First-principles data

crystal; case; theory; remark; result
4H-silicon carbide; Si-site Sc adjacent to a C vacancy (Sc_Si–V_C), 4H polytype, charge 0, spin 1/2, on the hexagonal site of C and the quasi-cubic site of Si, about Cs symmetry, nucleus: Si with 3 C at 1.85 to 1.90 Å, 3.23 Å from the atom with the most spin, mean of 2 alike; PBEsol on HSE06 geometries; the isotropic part lacks core polarization; "isotropic hyperfine constant a(²⁹Si) -37.3 MHz; ²⁹Si anisotropic hyperfine parameter b (with A∥ = a + 2b) -7.43 MHz"
gas-phase dissociative electron attachment e⁻ + Rh(Me-amd) → Rh + Me-amd⁻; Me-amd: N,N'-dimethylacetamidinato; CCSD(T)//ωB97X-D3(BJ); "not checked against measurements; a ground state's spin is unsure; spin-contaminated; an atom's spin-orbit lowering may be too small"; 0 K thermochemical threshold energy 1.28 eV